{"compound": "PbCdZnCl₆", "space_group": "P3̄1c, trigonal", "method": "r2SCAN+rVV10", "occupation n_6s per Pb atom": 2.0, "barycentre of the filled part of the Pb 6s band referenced to the valence band edge E_v [eV]": -5.96, "occupation n_6p per Pb atom": 1.2, "occupation n_4d per Cd atom": 10, "barycentre of the filled part of the Cd 4d band referenced to the valence band edge E_v [eV]": -6.96, "occupation n_3d per Zn atom": 10}